Computed values

LaInOSe2 [Aem2], Y substituting for La, 1 in 8 by r²SCAN → substitution energy E_sub 0.27 eV
tetragonal CoRuMoTi3 [P4mm], vanadium on the Mo site, on 1 of 4 sublattice sites by PBEsol → substitution energy E_sub 0.18 eV
Hf3Zr2S6Se4 [P3m1], La substituting for Zr (next to 6 S), 1 in 6 by HSE06+D3(BJ) (remark: doubtful: it includes the strain energy of another functional's geometry) → substitution energy E_sub 1.05 eV
tetragonal SnHgCu2S4 [I-42m], Ni on the Cu site (Ni_Cu), on 1 of 8 sublattice sites by PET-OMat-S (machine-learned potential) → substitution energy E_sub 0.49 eV